Calculated properties

The etch step I2(g) → I (on a further Si) + I (on a further Si), with the surface's Si-Si parted, and Si-H formed (the first reaction of I2 near the Si-Si back bond of (*Si)3SiI) on Si(111), with one H on each top Si atom (1.15 nm² cell) was studied in rev-vdW-DF2//r2SCAN+rVV10 (remark: not checked against measurements), where its reactant adsorption energy (negative if bound) equals -0.42 eV and its reaction energy from separated reactants to product equals 0.25 eV.